| Crystal | Case | Functional | Remark | Result |
|---|---|---|---|---|
| TiN(111), with a full layer of O in the places of the next N, and H on one O in three, carrying the product of Ru(chd)(CO)3 → Ru(chd)(CO)2* + CO | reaction Ru(chd)(CO)2* + H2 → RuH(CO)2(chd·H)* (and then RuC8H10O2 leaves to the gas), 0.93 nm² cell | RPBE//r2SCAN+rVV10 | not checked against measurements; a higher saddle may lie on the way; an unconfirmed saddle | activation barrier relative to the adsorbed state 0.11 eV; transition-state energy referenced to the reactants at infinite separation 0.11 eV |
| hydrogen-passivated Si0.5Ge0.5(100)-(2×1) surface with a single H on every dimer atom | reaction Si3H8 → SiH(SiH3)2* + H* (opening one of the surface's Si-Ge bonds), 1.22 nm² cell | HSE06-D3(BJ)//r2SCAN+rVV10 | r2SCAN+rVV10 missed its lab check on barriers; one random arrangement of the alloy | activation barrier relative to the adsorbed state 2.10 eV; transition-state energy referenced to the reactants at infinite separation 1.41 eV |
| amorphous SiO2 with 4.1 OH per nm², carrying the product of O-H* + Mo(MeCp)(CO)2(NO) → O-Mo(CO)2(NO)* + MeCpH | reaction Mo(CO)2(NO)* + H2 → MoH(CO)2(NO)* + H* (with that H on an atom that held the fragment), 1.45 nm² cell | ωB97M-V//r2SCAN+rVV10 | not checked against measurements; one patch of a glass that a learned potential made; the slab has a lower form | activation barrier relative to the adsorbed state 0.99 eV; transition-state energy referenced to the reactants at infinite separation 0.65 eV; E(adsorbed products) − E(separated reactants) 0.34 eV |
| a-Al2O3 slab with 7.2 surface OH per nm² | reaction C8H11O2Si* + H* → C6H6 + C2H6O2Si* at a full inhibitor layer of trimethoxy(phenyl)silane (bound by SiPh(OMe)3 + H* → SiC8H11O2* + CH4O; 1.8 per nm²), 1.11 nm² cell | rev-vdW-DF2//r2SCAN+rVV10 | r2SCAN+rVV10 missed its lab check on layers' densities and losses; one patch of a glass that a learned potential made; the slab has a lower form | activation energy (E_act) 1.40 eV; reaction energy ΔE, products fully separated 1.33 eV |
| hydroxylated monoclinic HfO2(-111) slab with a terminal OH density of 2.3 nm⁻² and a bridging OH density of 2.3 nm⁻² | reaction RuCp2 → Ru(C5H5)* + C5H5* (RuCp2 = bis(cyclopentadienyl)ruthenium), 1.31 nm² cell | HSE06-D3(BJ)//r2SCAN+rVV10 | r2SCAN+rVV10 missed its lab check on barriers; the adsorbed and transition states count from slightly different forms of the surface | activation barrier relative to the adsorbed state 2.08 eV |
| β-Si3N4(0001) with 6.0 OH and 6.0 NH per nm², carrying the product of O-H* + MoCp2H2 → O-MoH(C5H5)2* + H2 | reaction MoH(C5H5)2* + H2 → MoH2(C5H5)2* + H* (with that H on an atom that held the fragment, and then MoC10H12 leaves to the gas), 1.50 nm² cell | rev-vdW-DF2//r2SCAN+rVV10 | not checked against measurements; the slab has a lower form | activation barrier relative to the adsorbed state 1.31 eV; transition-state energy referenced to the reactants at infinite separation 1.23 eV; E(adsorbed products) − E(separated reactants) -0.30 eV; ΔE, separated reactants → separated products 0.53 eV; by-product desorption energy 0.83 eV |
| Si(100)-(2×1):Cl with one Cl per dimer atom | reaction Cl* + Hf(MeCp)2Me(OMe) → Me* + Hf(MeCp)2Cl(OMe) (Hf(MeCp)2Me(OMe) = methoxo(methyl)bis(methylcyclopentadienyl)hafnium), 1.18 nm² cell | rev-vdW-DF2//r2SCAN+rVV10 | r2SCAN+rVV10 missed its lab check on barriers; a lower path may exist; the saddle covers only part of the step | activation barrier relative to the adsorbed state 0.63 eV; transition-state energy referenced to the reactants at infinite separation 0.07 eV |
| MoO2Br2-reacted amorphous MoO3 (4.1 OH/nm², molybdenum native-oxide model), i.e. after O-H* + MoO2Br2 → O-MoO2Br* + HBr | reaction MoO2Br* + H2 → MoHO2* + HBr, 1.46 nm² cell | rev-vdW-DF2//r2SCAN+rVV10 | not checked against measurements; one patch of a glass that a learned potential made; the precursor's own reaction is doubtful | activation barrier relative to the adsorbed state 1.31 eV; transition-state energy referenced to the reactants at infinite separation 1.24 eV; E(adsorbed products) − E(separated reactants) 1.01 eV; ΔE, separated reactants → separated products 1.30 eV; ΔE_rxn (separated reactants → separated products, surface annealed) 1.16 eV; by-product desorption energy 0.29 eV |
| bare (0001) face of ruthenium | reaction C2F3O2* + H2O → CF3COOH + OH* at a full inhibitor layer of CF3COOH (bound by CF3COOH → C2O2F3* + ½ H2; 6.3 per nm²), 1.57 nm² cell | r2SCAN+rVV10 | this method missed its lab check on layers' densities and losses | activation barrier relative to the adsorbed state 1.24 eV; transition-state energy referenced to the reactants at infinite separation -0.10 eV; E(adsorbed products) − E(separated reactants) -0.25 eV; ΔE, separated reactants → separated products 0.00 eV; by-product desorption energy 0.25 eV |
| bare Cu(111) | reaction Si(OH)(OtBu)3 → C12H27O4Si* + H* (by O-H scission; Si(OH)(OtBu)3 = tris(tert-butoxy)(hydroxy)silane), 1.48 nm² cell | rev-vdW-DF2//r2SCAN+rVV10 | r2SCAN+rVV10 missed its lab check on barriers | activation barrier relative to the adsorbed state 0.97 eV; transition-state energy referenced to the reactants at infinite separation 0.03 eV |
| bare W(110) | reaction C6H6N* + H2 → aniline + H* at a full inhibitor layer of aniline (bound by aniline → C6H6N* + ½ H2; 2.7 per nm²), 1.48 nm² cell | optB88-vdW//r2SCAN+rVV10 | r2SCAN+rVV10 missed its lab check on layers' densities and losses | activation barrier relative to the adsorbed state 0.89 eV; transition-state energy referenced to the reactants at infinite separation 0.79 eV; largest barrier from a minimum on the path itself 1.91 eV; E(adsorbed products) − E(separated reactants) -0.20 eV; ΔE, separated reactants → separated products 1.74 eV; by-product desorption energy 1.94 eV |
| TiC(100) (clean surface) | reaction Hf(NMe2)4 → Hf(NMe2)3* + NMe2* (Hf(NMe2)4 = tetrakis(dimethylamido)hafnium), 1.21 nm² cell | optB88-vdW//r2SCAN+rVV10 | r2SCAN+rVV10 missed its lab check on barriers; crowded by its periodic images | activation barrier relative to the adsorbed state 1.08 eV; transition-state energy referenced to the reactants at infinite separation -1.47 eV |
| AlN(0001), with NH2 on three in four of the top Al atoms and NH3 on the rest, carrying the product of N-H* + Ru(EtCp)(dmpd) → N-Ru(EtCp)* + Hdmpd | reaction Ru(EtCp)* + H2 → RuH* + EtCpH, 1.00 nm² cell | optB88-vdW//r2SCAN+rVV10 | not checked against measurements; a lower path may exist; a structure isn't fully relaxed; the polar slab has an unscreened field; the precursor's own reaction is doubtful; the saddle covers only part of the step; the saddle may be that of another motion | activation barrier relative to the adsorbed state 1.99 eV; transition-state energy referenced to the reactants at infinite separation 1.82 eV |
| a-Ta2O5/O-Ru(EtCp)* with 4.7 OH nm⁻², formed via O-H* + Ru(EtCp)(NC4H4) → O-Ru(EtCp)* + pyrrole | reaction Ru(EtCp)* + H2 → RuH(EtCp)* + H* (with that H on an atom that held the fragment), 1.27 nm² cell | r2SCAN+rVV10 | not checked against measurements; one patch of a glass that a learned potential made; the slab has a lower form | activation barrier relative to the adsorbed state 1.32 eV; transition-state energy referenced to the reactants at infinite separation 0.92 eV; E(adsorbed products) − E(separated reactants) 0.43 eV |
| a-InGaZnO4 slab with 6.9 surface OH per nm² | reaction MoF6 → MoF5* + F* (with one of the surface's O pulled off it and onto the Mo), 1.16 nm² cell | r2SCAN+rVV10 | this method missed its lab check on barriers; a lower, reacted state exists; an approximate top, which may be no true saddle; includes a rearrangement of the surface; one patch of a glass that a learned potential made; other bonds change too; the saddle covers only part of the step; the saddle may be that of another motion; the slab has a lower form | activation barrier relative to the adsorbed state 0.18 eV |
| a-TiO2 slab with 4.1 surface OH per nm² | reaction Mo(C6H6)2 → Mo(C6H6)* + C6H6, 1.46 nm² cell | HSE06-D3(BJ)//r2SCAN+rVV10 | r2SCAN+rVV10 missed its lab check on barriers; a lower path may exist; a spin crossing wasn't calculated; an electron probably moves on adsorption; one patch of a glass that a learned potential made; the adsorbed molecule is an ion; the saddle covers only part of the step; the saddle may be that of another motion | activation barrier relative to the adsorbed state 0.87 eV |